First-principles data

At the DFT-PBEsol level, randomly located carbon interstitial defects (C_i) in CoSi2 (cobalt disilicide) (Fm-3m) (5.8 per 100 lattice sites, initial site selected by a machine-learning potential) (remark: the interstitials may not be on their most stable site; many defects may have changed form on relaxing; not fully relaxed) shows a shortest Co–Co distance of 2.54 Å, a d_min(Co–Si) of 2.08 Å and a shortest Si–Si distance of 2.33 Å.